Calculated properties

In6NPAs4 in Pm
functional: GGA-PBEsol
average volume per atom: 25.2 A^3/atom

Mg4Nb2Se9 (magnesium niobium selenide) in P63/m
functional: LAK
remark: doubtful: it includes the strain energy of another functional's geometry
heat of formation: -0.99 eV per atom